Crystal	Space group	Case	Theory	Remark	Result
PdPt2Y	P4/mmm	Pd_i⁰, 32-atom simulation cell	DFT-r2SCAN	-	displacement d_max of the most displaced host atom 0.799 Å
Al5P2AsSb2	Imm2	-	HISS+SOC	-	calculated bandgap 1.56 eV
TlAlF4	C2/c	neutral F vacancy (2-fold site), 24-atom cell	DFT-PBEsol	-	net magnetic moment of the simulation cell (spin only) 0.959 μB; max. atomic spin moment m_s 0.032 μB
GeSiCSn	Pmm2	-	DFT-HSE06	doubtful: it includes the strain energy of another functional's geometry	formation energy from the elements 0.52 eV per atom
Ag2Pt3	I4/mmm	(110) surface, thickness t = 3.9 Å	DFT-PBEsol	doubtful	density of electronic states g(E) within roughly 0.2 eV on either side of the Fermi level 1.257 states/eV per atom
AlAu2	I41/amd	(001) surface, thickness t = 5.7 Å	DFT (LDA)	-	density of electronic states g(E) within roughly 0.2 eV on either side of the Fermi level 0.421 states/eV per atom
Sn3GeS4Se4	P222	-	r2SCAN+D3(BJ)	-	conduction-band effective mass 0.55 m_0
ScGa2AlN4	Amm2	neutral Al vacancy, 32-atom cell	DFT-r2SCAN	-	net magnetic moment of the simulation cell (spin only) 3 μB; max. atomic spin moment m_s 0.608 μB
Sr4AuGa	P4/mmm	-	rMS-RPBEl	-	density of electronic states g(E) within roughly 0.2 eV on either side of the Fermi level 0.877 states/eV per atom
Hf2Rh6C	Fm-3m	(111) surface, 13.7 Å film	PET-OMAD-S (machine-learned potential)	-	surface energy per unit area 2.17 J/m²
Hf2Au3	P4/nmm	-	r2SCAN+SOC	-	density of electronic states g(E) within roughly 0.2 eV on either side of the Fermi level 0.284 states/eV per atom
UCoO4	Imma	Cr substituting for Co, 1 in 4	DFT-PBEsol	-	net magnetic moment of the simulation cell (spin only) 11 μB
Ti5MgN6	C2/m	Bi_Ti (site 1 of 3), 1 out of 15	DFT-HSE06	-	density of electronic states g(E) within roughly 0.4 eV on either side of the Fermi level 0.180 states/eV per atom
WHfO4	I41md	-	DFT-HSE06	doubtful: it includes the strain energy of another functional's geometry	formation energy from the elements -2.55 eV per atom
Al2In3P5	C2/m	(010) surface, thickness t = 3.7 Å	DFT-r2SCAN	-	mean nearest-neighbor separation 2.389 Å; slab thickness between the outermost nuclei 2.427 Å; minimum interatomic distance 2.299 Å
InAg2Mg8	Imm2	-	DFT-r2SCAN	-	density of electronic states g(E) within roughly 0.4 eV on either side of the Fermi level 0.312 states/eV per atom
HfZr2Pt2NiAl3	Amm2	-	PBEsol+DMFT	-	calculated bandgap 0.00 eV
NbTi2Si6	C222	-	r2SCAN+D3(BJ)	-	formation energy from the elements -0.59 eV per atom
MoCo8	I4/mmm	-	HISS	-	net spin moment 1.59 μ_B/atom
InAuLa	Pnma	(001) surface, thickness t = 12.3 Å	DFT-HSE06	-	workfunction 3.06 eV
Ru2WTa3	Imma	(001) surface, thickness t = 13.4 Å	DFT-r2SCAN	-	density of electronic states g(E) within roughly 0.2 eV on either side of the Fermi level 0.597 states/eV per atom
PdBaSiGe2	I4mm	(100) surface, thickness t = 9.0 Å	DFT-r2SCAN	-	mean nearest-neighbor separation 2.679 Å; slab thickness between the outermost nuclei 7.093 Å; minimum interatomic distance 2.449 Å
IrMo3	Pm-3n	Zn_Ir, 1 out of 8	DFT-HSE06	doubtful: it includes the strain energy of another functional's geometry	ΔE_sub 0.42 eV
Al2FeVMn4	P4/mmm	-	DFT-PBEsol	doubtful	ρ_calc 6.827 g cm⁻³; mean nearest-neighbor separation 2.459 Å; average distance between Fe and its 8 nearest neighbours 2.450 Å; average distance between V and its 8 nearest neighbours 2.485 Å
UNi2P2	I4/mmm	(100) surface, 5.6 Å film	DFT-PBEsol	doubtful	density of electronic states g(E) within roughly 0.2 eV on either side of the Fermi level 1.396 states/eV per atom; near-E_F spin polarization 19.90 %; max. atomic spin moment m_s 2.083 μB
LiRuO3	R3c	(11-20) surface, 10.0 Å film	DFT-r2SCAN	-	density of electronic states g(E) within roughly 0.2 eV on either side of the Fermi level 0.476 states/eV per atom
Sn4AgAuNiCo	Cm	-	MACE-MPA-0 (machine-learned potential)	-	G_VRH 34.07 GPa; VRH Young's modulus 89.73 GPa; maximum phonon frequency at Γ (simulation cell) 200.9 cm⁻¹; energy relative to the composition-weighted average of Ni2AuAgSn4 and Co2AuAgSn4 in their C2/m forms -1.321 meV/atom; ν_H 0.317; longitudinal wave speed c_L in a polycrystal 3.711 km/s
L12 AlNi3	-	Mn_Al, 1 out of 8	PBEsol+DMFT	-	largest persistent d-electron local moment in the paramagnet 3.481 μB; largest instantaneous d-shell moment m_inst 3.663 μB
In6ZnGeN8	Pm	-	PBE0	-	calculated largest E_g near the Fermi energy 1.507 eV; calculated E_LUMO − E_HOMO 1.507 eV
GaMnGe	P4/nmm	Rh_Mn, 1 out of 8	DFT-r2SCAN	doubtful: it includes the strain energy of another functional's geometry	ΔE_sub -0.60 eV
CuGeNO	Pmc21	(010) surface, 6.7 Å film	DFT-PBEsol	-	CBM depth below vacuum 4.75 eV
AgSbSe3	C2/m	-	DFT-PBEsol	-	bulk modulus K 36 GPa